First-principles data

OH-terminated α-cristobalite SiO2(101) with 4.9 OH nm⁻² as single silanols, reaction O-SiH2(OH)* + H2O → O-SiH(OH)2* + H2 (co-reactant's ligand exchange; following O-H* + SiH2(NEt2)2 → O-SiH2(NEt2)* + HNEt2 and then O-SiH2(NEt2)* + H2O → O-SiH2(OH)* + HNEt2; the grafted Si is bonded to one O of the surface), simulation box cross-sectional area: 1.63 nm2 by transition-state theory on RPBE//r2SCAN+rVV10 (remark: r2SCAN+rVV10 missed its lab check on barriers; a higher saddle may lie on the way) → lg(k/s⁻¹) for passage over the barrier from the adsorbed state at 300 °C -2.6, lg(k/s⁻¹) for passage over the barrier from the adsorbed state at 400 °C -0.7